Simulation summary

Within DD-RSH-CAM with spin-orbit coupling, CdIn2SiN4 (space group Pmn2_1, No. 31) is found to have a computed excess of the smallest direct bandgap over the fundamental bandgap at the DD-RSH-CAM level of 0.34 eV.
Within DD-RSH-CAM with spin-orbit coupling, cadmium aluminum tin nitride (CdAl2SnN4) (space group Pc, No. 7) is found to have a computed excess of the smallest direct bandgap over the fundamental bandgap at the DD-RSH-CAM level of 0.00 eV.
VO(AsO4) (space group P4/n) was studied in DD-RSH-CAM with spin-orbit coupling, where its computed excess of the smallest direct bandgap over the fundamental bandgap at the DD-RSH-CAM level equals 0.23 eV.
Within DD-RSH-CAM with spin-orbit coupling, SiTe2 (silicon ditelluride) (space group I-42d, No. 122) is found to have a computed excess of the smallest direct bandgap over the fundamental bandgap at the DD-RSH-CAM level of 0.61 eV.